Computed values

At the r2SCAN meta-GGA level, the Co–vacancy pair moving on the Ru sublattice in hcp Ru (path: the lowest for long-range travel) shows a migration energy barrier of 2.01 eV.
At the PBE0-D3(BJ)//ωB97X-D3(BJ) level, the ionizing electron–NbO(NH2)3 collision in the gas phase that yields the NbO(NH2)2 cation, a neutral NH2 fragment and 2 free electrons (remark: not checked against measurements; a structure keeps a stray imaginary mode) shows a 0 K thermochemical threshold energy of 10.92 eV.
At the optB88-vdW//r2SCAN+rVV10 level, the reaction O-H* + Ru(cymene)(chd) → O-Ru(cymene)(chd·H)* (Ru(cymene)(chd) = (1,3-cyclohexadiene)(p-cymene)ruthenium) at a full inhibitor layer of acetic acid (bound by AcOH + OH* → C2H3O2* + H2O; 3.4 per nm²) on a-SiO2 slab with 4.1 surface OH per nm² (in-plane cell area 1.45 nm²) (remark: not checked against measurements; a spectator ligand has slipped on or left its metal; one patch of a glass that a learned potential made; the slab has a lower form) shows an energy change of reaction from isolated reactants to adsorbed products of 0.58 eV.
According to optB88-vdW//rev-vdW-DF2, the reaction CoH(PF3)4(g) + SiCl4(g) + 3/2 H2(g) → CoSi(s) + 4 PF3(g) + 4 HCl(g) (remark: this method missed its lab check, putting depositions too far uphill) has an electronic energy change of the reaction, ΔE of 4.15 eV, a ΔG_rxn (200 °C, each gas at 1 bar) of 0.46 eV, a ΔG_rxn (300 °C, each gas at 1 bar) of -0.25 eV and a ΔG_rxn (400 °C, each gas at 1 bar) of -0.95 eV.
At the ωB97X-D3(BJ) level, gaseous AlF3(py) (name: trifluoro(pyridine)aluminium) shows a zero-point energy of 2.731 eV.
At the r2SCAN meta-GGA level, Ti_i at the Lomer dislocation in Si (Fd-3m) (Burgers vector 1/2⟨110⟩, line along ⟨110⟩, glide plane (001), core structure: 5/7 ring, one defect per 15.4 Å of line) (remark: the crystal between the cell's cores is strongly sheared) shows a d_NN(Ti) at the dislocation core, q = +1 of 2.48 Å, a Loewdin partial charge of the titanium atom at the dislocation core, for overall defect charge +1 of 0.64 e, a Hirshfeld magnetic moment of Ti at the dislocation core in charge state +1 of 0.62 μB, a core-centre distance of the minimum-energy site, charge +1 of 4.4 Å and a Voronoi excess volume, before segregation, of its most favourable core site at charge +1 of 4.6 %.
According to ωB97X-D3(BJ), the transition state of the gas-phase ligand exchange Ru(MeCp)2 + AlH3 → RuH(MeCp) + AlH2(MeCp) (singlet path, step 1 of 2) has a magnitude of ν_imag of 400 cm^-1, a length of the extra ruthenium-aluminum bond connecting the two reaction partners of 2.88 Å, an order of the additional ruthenium-aluminum bond between the two reacting species from Mayer analysis of 0.26 and a net charge of the first reactant fragment from Hirshfeld population analysis of 0.29 e.
At the r2SCAN+rVV10//rev-vdW-DF2 level, CH3Cl adsorbed on Al-terminated θ-CuAl2(001) (remark: the same calculation in rev-vdW-DF2 missed its lab check) shows an E_ads (negative if bound) of -0.34 eV and a ΔE_f (vs. CH4(g), HCl(g), H2(g)) of 0.61 eV.
At the ωB97M-V//PBE0-D3(BJ) level, the gas-phase reaction Nb(CH3)3Cl2 → Nb(CH2)(CH3)Cl2 + CH4 (remark: this method missed its lab check on main-group barriers) shows a ΔH‡ at 298 K for one step of 151.3 kJ mol⁻¹.
At the rev-vdW-DF2 level, Re on Se's site in free-standing monolayer 2H-WSe2 shows a charge state with the lowest formation energy at midgap E_F of 0.00 e.
At the r2SCAN+rVV10 level, initially bare amorphous Al2O3, after replacing 2.7 O per nm² by 2 F each (1.11 nm² cell) (remark: a rebuilt layer, which a real surface needn't reach; from a provisional projection; one patch of a glass that a learned potential made; the slab may be too thin) shows an average Al-O back-bond ICOHP before surface modification (bonds that stay intact, surface Al that receives 1 added F) of -5.61 eV and a mean ICOHP of the intact Al–O back bonds after modification, for surface Al bonded to 1 added F of -5.49 eV.
At the RPBE//r2SCAN+rVV10 level, the reaction N(surface) + 3 HF(g) → 3 F(surface) + NH3(g) on rearranged form of amorphous Si3N4 with F and NH, after replacing 3.4 N per nm² by 3 F each (1.16 nm² slab cell) (remark: not checked against measurements; a rebuilt layer, which a real surface needn't reach; its edge-sharing tetrahedra may be unusually reactive; one patch of a glass that a learned potential made) shows a mean energy of reaction for building up this coverage from zero of -3.30 eV and a mean energy of reaction for raising the coverage from 2.6 per nm² to this value of -2.89 eV.